KTh2(PO4)3 in C2/c
functional: r²SCAN
magnetization M: 0.00 μB/atom